Simulation summary

| crystal | symmetry | system | theory | result |
|---|---|---|---|---|
| Ge4C | R3m, rhombohedral | (0001)-plane biaxial strain: +3% | AM05 | near-Fermi-level density of states (DOS, window half-width ≈ 0.2 eV) 0.107 states/eV per atom |
| ε-Ti2N | - | - | DFT (LDA) | near-Fermi-level density of states (DOS, window half-width ≈ 0.2 eV) 0.470 states/eV per atom |
| Ti2V3Cu | R-3m, rhombohedral | - | DFT (r2SCAN) | near-Fermi-level density of states (DOS, window half-width ≈ 0.2 eV) 1.065 states/eV per atom |
| Sc2SnSe | R-3m, rhombohedral | - | AM05 | near-Fermi-level density of states (DOS, window half-width ≈ 0.2 eV) 0.684 states/eV per atom; mean Fermi velocity ⟨v_F⟩ 3.378 10⁵ m/s |